Computed values

C8H4N2 (Pmn21) was studied in r2SCAN+rVV10, where its band-gap shift per unit pressure equals -277 meV/GPa, its calculated change in band gap per unit volumetric strain equals 3.43 eV, its calculated change in the smallest direct energy gap per unit volumetric strain equals 1.35 eV and its bulk modulus B equals 12.4 GPa.

ScZr5Ru4 (No. 123) was studied in DFT (r2SCAN), where its ΔHf equals -0.54 eV atom⁻¹.

Y2Pd6P3 (No. 189) was studied in DFT (r2SCAN), where its density of electronic states at εF equals 0.40 per eV per atom.

Within DFT (r2SCAN), Ra2GdSbO6 (No. 225) is found to have an avg. Bader vol. (Ra) of 25.6 Å³, an avg. Bader vol. (Gd) of 13.9 Å³, an avg. Bader vol. (Sb) of 8.9 Å³ and an avg. Bader vol. (O) of 14.0 Å³.

Within hybrid DFT (HSE06), Cs2CeW3O12 (No. 166) is found to have a calculated VBM–CBM gap of 3.31 eV.

La8AsSe4S3 (No. 166) was studied in r2SCAN+rVV10, where its shear modulus G equals 41.1 GPa, its elastic modulus equals 105 GPa, its Poisson ratio (ν) equals 0.28, its ρ equals 6.09 g/cm³, its bulk modulus B equals 78.2 GPa and its universal anisotropy index (5G_V/GR + KV/KR − 6) equals 2.1.

Within DFT (r2SCAN), Sr2AgHg (Amm2) is found to have an interband imaginary permittivity ε″ at 0.5 eV of 72, an interband imaginary permittivity ε″ at 0.75 eV of 54, an interband imaginary permittivity ε″ at 1 eV of 33, an interband imaginary permittivity ε″ at 1.25 eV of 19, an interband imaginary permittivity ε″ at 1.5 eV of 13 and an interband imaginary permittivity ε″ at 2 eV of 6.8.

Zr6ZnGa5 (No. 71) was studied in DFT (r2SCAN), where its CIELAB lightness L* equals 75, its CIE 1976 a* coordinate equals 1, its yellowness (b*) equals 3 and its C* value in CIELAB color space equals 3.